DFT results

When SiO2 of TON topology incorporating 6 CF2 bridging units is calculated with PBE-D4, the stiffness under even strain is 35.4 GPa, the static permittivity is 3.93 and the binding of H2O is 40.2 kJ/mol.
We ran PBE-D4 on ZIF(Cd) functionalized with CH3 at ligand site 2 and having Br at sites 4 and 5 and found that its stiffness under even strain is 5.16 GPa, its static permittivity is 2.49 and its largest sphere that fits is 9.88 Å.